Computed values

formula  symmetry  system  theory  remark  interaction energy of the pair (negative for attraction) [eV]
Ta8VN9 (tantalum vanadium nitride)  R3m  dopants on nearby sites  SG4  doubtful: it includes the strain energy of another functional's geometry  0.063